First-principles data

When undoped Mg3P2 (Ia-3) is measured, the band gap is 1.6 eV (approximate value). Calculations on Te substituting for P (site 1 of 2) in Mg3P2 in Ia-3 (1 in 16) with revTPSS yield a calculated largest energy gap near the Fermi level of 1.601 eV and a calculated energy of the lowest unoccupied state relative to the highest occupied state of 0.000 eV.